First-principles data

When AgBiBa6N2 (space group P-6m2) is calculated with LDA (remark: doubtful: it includes the strain energy of another functional's geometry), the ΔH_mix relative to BiBa3N (P63/mmc) and AgBa3N (P63/mmc) is 20.60 meV atom⁻¹.